Calculations on a shorted capacitor of polar (Pca21) HfO2 (111) between Ru(0001) electrodes (6 cation planes thick, hcp Ru strained to fit the film, abrupt single-domain model, polarization counted from cubic fluorite, with 1/2 H added for each outermost cation at its top interface, polarized toward the top interface) with HSE06 band edges on the r2SCAN+rVV10 line-up (remark: this method missed its lab check) yield an n-type SBH (polarization away from the interface) of 2.53 eV, an electron injection barrier at the electrode to which the polarization points of 2.64 eV, a hole barrier height for polarization directed away from the interface of 3.61 eV and a depth of the valence-band maximum below the electrode Fermi level (P toward the interface) of 3.49 eV.